Calculated properties

Crystal; System; Theory; Remark; ¹⁷O C_Q [MHz]
indium gallium oxide (amorphous, 2 In per 1 Ga); "O atom (bonded to 3 In and 1 Ga; 3.16 Å from the defect) at an O vacancy holding two H (charge +2; as one H on metal and a hydroxyl; the missing O was bonded to 2 In and 1 Ga; nearest metals Ga at 1.9 Å, In at 2.2 Å, In at 2.2 Å, In at 3.4 Å and In at 3.7 Å)"; HSE06 on r2SCAN geometries; "such values missed their lab check; a learned potential made the glass; the sign means little, as η is near 1"; 2.14